Y2AuZn2 (space group C2/m) by DFT-r2SCAN → average atomic basin volume of yttrium from Bader analysis 17.4 Å³, average atomic basin volume of gold from Bader analysis 28.5 Å³, average atomic basin volume of zinc from Bader analysis 22.8 Å³